Simulation summary

When a Zn atom (bonded to 5 O; 3.34 Å from the defect) at an O vacancy holding one H (charge -1; as H on metal; the missing O was bonded to 2 In and 2 Zn; nearest metals Zn at 1.9 Å, Zn at 2.0 Å, In at 2.2 Å, In at 2.4 Å and Zn at 3.3 Å) in amorphous In-Zn-O with In:Zn = 1:2 is calculated with r²SCAN (remark: not checked against measurements; a learned potential made the glass; it may ionize in a larger cell; metals trap two of the electrons, and in HSE06 such forms are almost never as stable as charge +1; without the cell's charged background, about 0.2 eV higher per unit of positive charge; with the core hole its sign may differ), the Zn 1s binding energy shift without final-state effects, relative to the Zn average in the defect-free film is 0.00 eV and the initial-state Zn 1s core-level shift (CLS) from the same atom's binding energy in the pristine structure is 0.11 eV.
When a Zn atom (bonded to 4 O; 2.47 Å from the defect) at interstitial H (charge +1; as a hydroxyl; nearest metals Zn at 2.5 Å, Zn at 2.5 Å, Zn at 2.5 Å, Ga at 3.2 Å and Ga at 3.2 Å) in a-InGaZnO (In:Ga:Zn = 1:2:1) is calculated with r²SCAN (remark: not checked against measurements; a learned potential made the glass; without the cell's charged background, about 0.2 eV higher per unit of positive charge; with the core hole its sign may differ), the Zn 1s binding energy shift without final-state effects, relative to the Zn average in the defect-free film is -0.23 eV and the initial-state Zn 1s core-level shift (CLS) from the same atom's binding energy in the pristine structure is -0.01 eV.
When a Zn atom (bonded to 4 O; 3.50 Å from the defect) at interstitial H (charge -1; as H on metal; nearest metals Zn at 1.6 Å, Zn at 1.7 Å, Zn at 2.7 Å, Zn at 3.0 Å and Zn at 3.0 Å) in a-InGaZnO (In:Ga:Zn = 1:3:6) is calculated with r²SCAN (remark: not checked against measurements; a learned potential made the glass; usually not the lowest form at this charge; without the cell's charged background, about 0.2 eV higher per unit of positive charge; with the core hole its sign may differ), the Zn 1s binding energy shift without final-state effects, relative to the Zn average in the defect-free film is 0.28 eV and the initial-state Zn 1s core-level shift (CLS) from the same atom's binding energy in the pristine structure is 0.17 eV.
We ran r²SCAN on a Zn atom (neighbours O at 1.94, 1.99 and 2.14 Å; H at 1.58 Å; nearest metal Zn at 2.77 Å; 1.58 Å from the defect) at an O vacancy holding one H (charge -1; as H on metal; the missing O was bonded to 2 In and 2 Zn; nearest metals Zn at 1.8 Å, In at 2.0 Å, Zn at 2.3 Å, In at 2.7 Å and In at 3.7 Å) in amorphous In-Ga-Zn oxide (In:Ga:Zn = 5:1:6) (remark: not checked against measurements; a learned potential made the glass; it may ionize in a larger cell; metals trap two of the electrons, and in HSE06 such forms are almost never as stable as charge +1; without the cell's charged background, about 0.2 eV higher per unit of positive charge; with the core hole its sign may differ) and found that its Zn 1s binding energy shift without final-state effects, relative to the Zn average in the defect-free film is 0.45 eV and its initial-state Zn 1s core-level shift (CLS) from the same atom's binding energy in the pristine structure is 0.30 eV.
When a Zn atom (bonded to 3 O; to 4 O without the defect; 2.92 Å from the defect) at an O vacancy (charge 0; the missing O was bonded to 1 In and 2 Zn; nearest metals In at 1.7 Å, Zn at 1.7 Å, Zn at 2.9 Å, Ga at 3.1 Å and Ga at 3.3 Å) in low-density amorphous InGaZnO4 (5.24 g/cm³) is calculated with r²SCAN (remark: not checked against measurements; a learned potential made the glass; with the core hole its sign may differ), the Zn 1s binding energy shift without final-state effects, relative to the Zn average in the defect-free film is 1.05 eV and the initial-state Zn 1s core-level shift (CLS) from the same atom's binding energy in the pristine structure is 1.26 eV.
We ran r²SCAN on a Zn atom (bonded to 4 O; 2.60 Å from the defect) at interstitial H (charge +1; as a hydroxyl; nearest metals Ga at 2.3 Å, Zn at 2.4 Å, Zn at 2.5 Å, Zn at 2.6 Å and In at 3.1 Å) in amorphous In-Ga-Zn oxide (In:Ga:Zn = 1:1:2) (remark: not checked against measurements; a learned potential made the glass; without the cell's charged background, about 0.2 eV higher per unit of positive charge; with the core hole its sign may differ) and found that its Zn 1s binding energy shift without final-state effects, relative to the Zn average in the defect-free film is 0.72 eV and its initial-state Zn 1s core-level shift (CLS) from the same atom's binding energy in the pristine structure is 0.15 eV.
When a Zn atom (with a share of the trapped electrons; neighbours O at 1.94, 2.03 and 2.07 Å; nearest metal Zn at 2.59 Å; 4.35 Å from the defect) at interstitial H (charge -1; as a hydroxyl; nearest metals Zn at 2.3 Å, Zn at 2.4 Å, Ga at 2.6 Å, Ga at 2.6 Å and Ga at 2.9 Å) in amorphous Ga-Zn-O with Ga:Zn = 1:2 is calculated with r²SCAN (remark: not checked against measurements; a learned potential made the glass; metals trap two of the electrons, and in HSE06 such forms are almost never as stable as charge +1; without the cell's charged background, about 0.2 eV higher per unit of positive charge; with the core hole its sign may differ), the Zn 1s binding energy shift without final-state effects, relative to the Zn average in the defect-free film is 0.71 eV and the initial-state Zn 1s core-level shift (CLS) from the same atom's binding energy in the pristine structure is 0.74 eV.
We ran r²SCAN on a Zn atom (bonded to 4 O; 2.62 Å from the defect) at an O vacancy (charge +2; the missing O was bonded to 1 Ga and 3 Zn; nearest metals Ga at 2.5 Å, Zn at 2.6 Å, Zn at 2.7 Å, Zn at 2.8 Å and Ga at 3.6 Å) in amorphous Ga-Zn-O with Ga:Zn = 1:1 (remark: not checked against measurements; a learned potential made the glass; includes a lasting rearrangement of the glass; without the cell's charged background, about 0.2 eV higher per unit of positive charge; with the core hole its sign may differ) and found that its Zn 1s binding energy shift without final-state effects, relative to the Zn average in the defect-free film is 0.44 eV and its initial-state Zn 1s core-level shift (CLS) from the same atom's binding energy in the pristine structure is 0.60 eV.
We ran r²SCAN on a Zn atom (bonded to 4 O; 2.68 Å from the defect) at interstitial H (charge -1; as a hydroxyl; nearest metals Ga at 2.3 Å, Ga at 2.4 Å, Zn at 2.6 Å, Zn at 2.6 Å and Zn at 2.6 Å) in a-InGaZnO (In:Ga:Zn = 2:1:1) (remark: not checked against measurements; a learned potential made the glass; it may ionize in a larger cell; metals trap two of the electrons, and in HSE06 such forms are almost never as stable as charge +1; without the cell's charged background, about 0.2 eV higher per unit of positive charge; with the core hole its sign may differ) and found that its Zn 1s binding energy shift without final-state effects, relative to the Zn average in the defect-free film is 0.00 eV and its initial-state Zn 1s core-level shift (CLS) from the same atom's binding energy in the pristine structure is 0.00 eV.
We ran r²SCAN on a Zn atom (bonded to 4 O; 3.96 Å from the defect) at an O vacancy (charge +2; the missing O was bonded to 1 In and 3 Zn; nearest metals Zn at 2.0 Å, Zn at 2.0 Å, Zn at 2.3 Å, In at 2.7 Å and In at 3.3 Å) in amorphous In-Zn-O with In:Zn = 2:1 (remark: not checked against measurements; a learned potential made the glass; without the cell's charged background, about 0.2 eV higher per unit of positive charge; with the core hole its sign may differ) and found that its Zn 1s binding energy shift without final-state effects, relative to the Zn average in the defect-free film is 0.16 eV and its initial-state Zn 1s core-level shift (CLS) from the same atom's binding energy in the pristine structure is 0.09 eV.
When a Zn atom (bonded to 4 O; 2.92 Å from the defect) at interstitial H (charge +1; as a hydroxyl; nearest metals Zn at 2.3 Å, Zn at 2.3 Å, Zn at 2.7 Å, Zn at 2.7 Å and Ga at 2.8 Å) in amorphous In-Ga-Zn oxide (In:Ga:Zn = 2:1:3) is calculated with r²SCAN (remark: not checked against measurements; a learned potential made the glass; without the cell's charged background, about 0.2 eV higher per unit of positive charge; with the core hole its sign may differ), the Zn 1s binding energy shift without final-state effects, relative to the Zn average in the defect-free film is 0.37 eV and the initial-state Zn 1s core-level shift (CLS) from the same atom's binding energy in the pristine structure is -0.04 eV.
We ran r²SCAN on a Zn atom (bonded to 4 O; 3.49 Å from the defect) at an O vacancy holding two H (charge 0; as two H on metals; the missing O was bonded to 3 In; nearest metals In at 2.0 Å, In at 2.3 Å, In at 2.8 Å, Zn at 3.5 Å and Zn at 3.6 Å) in amorphous In-Zn-O with In:Zn = 1:5 (remark: not checked against measurements; a learned potential made the glass; with the core hole its sign may differ) and found that its Zn 1s binding energy shift without final-state effects, relative to the Zn average in the defect-free film is 0.03 eV and its initial-state Zn 1s core-level shift (CLS) from the same atom's binding energy in the pristine structure is 0.11 eV.
When a Zn atom (bonded to 5 O; to 4 O without the defect; 2.40 Å from the defect) at interstitial H (charge -1; as a hydroxyl; nearest metals Zn at 2.4 Å, Zn at 2.4 Å, Ga at 3.1 Å, In at 3.4 Å and Ga at 3.4 Å) in a-InGaZnO (In:Ga:Zn = 1:1:4) is calculated with r²SCAN (remark: not checked against measurements; a learned potential made the glass; metals trap two of the electrons, and in HSE06 such forms are almost never as stable as charge +1; without the cell's charged background, about 0.2 eV higher per unit of positive charge; with the core hole its sign may differ), the Zn 1s binding energy shift without final-state effects, relative to the Zn average in the defect-free film is -0.24 eV and the initial-state Zn 1s core-level shift (CLS) from the same atom's binding energy in the pristine structure is -0.54 eV.
We ran r²SCAN on a Zn atom (bonded to 4 O; 3.14 Å from the defect) at interstitial H (charge -1; as a hydroxyl; nearest metals In at 2.7 Å, In at 2.8 Å, In at 2.9 Å, Ga at 2.9 Å and Zn at 3.1 Å) in a-InGaZnO (In:Ga:Zn = 3:1:1) (remark: not checked against measurements; a learned potential made the glass; it may ionize in a larger cell; metals trap two of the electrons, and in HSE06 such forms are almost never as stable as charge +1; includes a lasting rearrangement of the glass; without the cell's charged background, about 0.2 eV higher per unit of positive charge; with the core hole its sign may differ) and found that its Zn 1s binding energy shift without final-state effects, relative to the Zn average in the defect-free film is 0.00 eV and its initial-state Zn 1s core-level shift (CLS) from the same atom's binding energy in the pristine structure is -0.04 eV.
When a Zn atom (bonded to 4 O; 3.68 Å from the defect) at an O vacancy (charge 0; the missing O was bonded to 2 In and 1 Ga; nearest metals Ga at 1.6 Å, In at 1.7 Å, In at 2.2 Å, Zn at 2.7 Å and Ga at 2.7 Å) in amorphous In-Ga-Zn oxide (In:Ga:Zn = 1:3:2) is calculated with r²SCAN (remark: not checked against measurements; a learned potential made the glass; with the core hole its sign may differ), the Zn 1s binding energy shift without final-state effects, relative to the Zn average in the defect-free film is -0.65 eV and the initial-state Zn 1s core-level shift (CLS) from the same atom's binding energy in the pristine structure is -0.48 eV.
We ran r²SCAN on a Zn atom (bonded to 4 O; 2.77 Å from the defect) at interstitial H (charge -1; as H on metal; nearest metals Zn at 1.7 Å, Zn at 1.7 Å, Zn at 2.5 Å, Zn at 2.7 Å and Zn at 2.8 Å) in amorphous In-Zn-O with In:Zn = 1:3 (remark: not checked against measurements; a learned potential made the glass; usually not the lowest form at this charge; without the cell's charged background, about 0.2 eV higher per unit of positive charge; with the core hole its sign may differ) and found that its Zn 1s binding energy shift without final-state effects, relative to the Zn average in the defect-free film is 0.19 eV and its initial-state Zn 1s core-level shift (CLS) from the same atom's binding energy in the pristine structure is -0.07 eV.
We ran r²SCAN on a Zn atom (bonded to 4 O; 3.63 Å from the defect) at an O vacancy (charge 0; the missing O was bonded to 3 Ga; nearest metals Ga at 1.6 Å, Ga at 1.7 Å, Ga at 2.4 Å, Ga at 2.8 Å and Zn at 3.1 Å) in amorphous Ga-Zn-O with Ga:Zn = 2:1 (remark: not checked against measurements; a learned potential made the glass; includes a lasting rearrangement of the glass; with the core hole its sign may differ) and found that its Zn 1s binding energy shift without final-state effects, relative to the Zn average in the defect-free film is 0.49 eV and its initial-state Zn 1s core-level shift (CLS) from the same atom's binding energy in the pristine structure is 0.02 eV.